{"formula": "CrHfF6", "sg": "I4/mmm", "case": "spins ferromagnetic", "xc": "PBEsol", "net magnetic moment μ [μ_B/atom]": 0.5}
{"formula": "C6H5BrN2", "sg": "P-1", "case": "at 4 GPa", "xc": "HISS+SOC", "computed bandgap [eV]": 3.1}